With r2SCAN's bands with HSE06's correction to the gap (with spin-orbit coupling), we obtain for Cs2InRhTe2Se2 (R-3m) (temperature: 300, doping: 20) a theoretical Eg with SOC (negative values indicate band overlap) of 0.75 eV.
Calculations on tetragonal ordered In0.5Ga0.5N (P-4m2) (temperature: 300, doping: 20) with DFT (r2SCAN) yield a theoretical Eg with SOC (negative values indicate band overlap) of 0.19 eV.
With r2SCAN's bands with HSE06's correction to the gap (with spin-orbit coupling), we obtain for α-MoTe2 (temperature: 300, doping: 20) a theoretical Eg with SOC (negative values indicate band overlap) of 1.17 eV.
With r2SCAN's bands with HSE06's correction to the gap (with spin-orbit coupling), we obtain for tetragonal ThTe4 (P4/nbm) (temperature: 300, doping: 20) a theoretical Eg with SOC (negative values indicate band overlap) of 0.93 eV.